Calculated properties

We ran r2SCAN+rVV10 on an O dangling bond (backed by two Hf) with Cl in place of the O near the interface of amorphous HfO2 on monolayer WS2 (1.4 Å into the amorphous HfO2 from interface 2) (remark: one site in one model; not checked against measurements) and found that its passivation reaction energy (negative if exothermic) exchanging atoms with Cl2 molecules and O2 molecules (Fermi level at mid-gap of monolayer WS2) is 0.05 eV.